Crystal, Space group, Case, Theory, Remark, Highest phonon wavenumber at q = 0 (without LO–TO splitting) [cm^-1]
CsGe2KPd, No. 187, +1% biaxial strain in the (10-10) plane, r²SCAN, without LO-TO splitting, 382
Rb2AuF, R-3m, -, r²SCAN, without LO-TO splitting, 165
NaCuS, P63/mmc, -, HSE03, without LO-TO splitting, 261
AlB3GaN5, No. 160, at 10 GPa, HSE06, without LO-TO splitting, 1292